First-principles data

Within transition-state theory on optB88-vdW//r²SCAN+rVV10, the reaction [C5H14NSi]* + AlMe2(OiPr) → Me* + [C5H14NSi]AlMe(OiPr)* (AlMe2(OiPr) = isopropoxodimethylaluminium) at a full inhibitor layer of (dimethylamino)trimethylsilane (bound by SiMe3(NMe2) → SiC5H14N* + ½ H2; 2.0 per nm²) on clean W(110) (1.48 nm² slab cell, gas phase at 10 Pa) (remark: not checked against measurements; no saddle was found; other bonds change too; the product can fall back, so it assumes a further step that takes 1 s; the products lie above the transition state; with estimated vibrations) is found to have a common logarithm of the net per-site reaction rate in s⁻¹ at 150 °C, competition from other reactions ignored of -11.3, a common logarithm of the net per-site reaction rate in s⁻¹ at 250 °C, competition from other reactions ignored of -12.2 and a common logarithm of the net per-site reaction rate in s⁻¹ at 350 °C, competition from other reactions ignored of -12.7. Within transition-state theory on ωB97M-V//r²SCAN+rVV10, the reaction O-H* + HfCpCl3 → O-HfCl3* + CpH (HfCpCl3 = trichloro(cyclopentadienyl)hafnium) on amorphous Al2O3 with 7.2 OH/nm² (1.11 nm² slab cell, gas phase at 10 Pa) (remark: r2SCAN+rVV10 missed its lab check on sticking probabilities; a higher saddle may lie on the way; includes a surface proton's move; one patch of a glass that a learned potential made; other bonds change too; the slab has a lower form; with estimated vibrations) is found to have a common logarithm of the net per-site reaction rate in s⁻¹ at 150 °C, competition from other reactions ignored of -3.7, a common logarithm of the net per-site reaction rate in s⁻¹ at 250 °C, competition from other reactions ignored of -0.8, a common logarithm of the net per-site reaction rate in s⁻¹ at 350 °C, competition from other reactions ignored of 1.1 and a common logarithm of the net per-site reaction rate in s⁻¹ at 450 °C, competition from other reactions ignored of 1.1.